Simulation summary

compound, space group, system, lab value, theory, remark, result
GaAl3Cu2O8, "R-3m, No. 166", -, -, r²SCAN, "doubtful: the cells may differ in a second way, such as a distortion that only some of them made, so their differences needn't come from the stated change", energy relative to the composition-weighted average of CuAl2O4 and CuGa2O4 in their Fd-3m forms -4.037 meV/atom
NaGaPbO4, I-4, -, -, MACE-MPA-0 (machine-learned potential), -, "elastic stiffness constant C44 24.05 GPa; polycrystalline Poisson's ratio ν (Hill average) 0.320; polycrystalline longitudinal sound velocity 3.726 km/s; speed of sound (shear waves, polycrystal) 1.916 km/s; elastic Debye temperature θD 245.5 K"
YNbO4 (yttrium niobate), "P2/c, No. 13", uniaxial strain ∥ [100]: -2.4%, unstrained YNbO4 (C2/c): density 5.52 g/cm³, HSE, -, length of lattice vector a 4.973 Å; b-axis length 5.479 Å; lattice parameter c 5.328 Å; crystallographic density Dx 5.649 g/cm^3; average distance from each atom to its closest neighbor 1.951 Å; minimum distance from O to its nearest neighbors 1.841 Å
BrF5 (bromine pentafluoride), "Cmc21, No. 36", under 3 GPa pressure, -, HSE06+D3(BJ), -, computed bandgap 5.47 eV
NbTiSi, Fmmm, -, -, r²SCAN, -, atomic volume 15.9 Å3/atom
PdLaSb, "F-43m, No. 216", -, -, PET-OMAD-S (machine-learned potential), without LO-TO splitting, highest optical phonon frequency at Γ 137 1/cm
pyrochlore V2Lu2O7, "Fd-3m, No. 227", under 6 GPa pressure, -, GGA-PBEsol, -, atomic volume 10.6 Å3/atom
SnSrNa2Br6, "R3, No. 146", constrained to the Na2CaSnBr6 lattice, -, HSE, -, computed bandgap 4.23 eV
B4P3Sb, "P3m1, No. 156", uniaxial strain ∥ [1-100]: -0.5%, -, PET-OMat-S (machine-learned potential), -, E_strained − E_unstrained 0.305 meV/atom; uniaxial normal stress (compression negative) -1.423 GPa
ZnRb2H4, "I4/mmm, No. 139", -, -, GGA-PBEsol, -, bulk elastic modulus 20 GPa
Hg2CdZnSeTe3, "Pmm2, No. 25", -, -, N12, -, "speed of sound (shear waves, polycrystal) 1.548 km/s; elastic Debye temperature θD 163.1 K"
AlB5N6, "P3m1, No. 156", (0001) plane strained biaxially by +2.25%, -, HSE, -, computed minimum direct energy gap 6.800 eV
perovskite VRbF3, -, -, -, WC, -, max. atomic spin moment ms 2.524 Bohr magnetons
Ag3Cu, "Pm-3m, No. 221", -, -, EAM (force field), -, bulk elastic modulus 119 GPa
W6MoSn, Pm-3, -, -, HSE, -, electronic DOS in a window of about ±0.2 eV centered on the Fermi energy 0.381 states/eV per atom; G_Hill 115.6 GPa; Young's modulus E in the Hill approximation 306.1 GPa; elastic stiffness constant C11 582.7 GPa; elastic stiffness constant C12 141.9 GPa; elastic stiffness constant C44 72.80 GPa
Mg2Pd2Sc, "P-3m1, No. 164", -, -, GGA-PBEsol, -, atomic volume 19.1 Å3/atom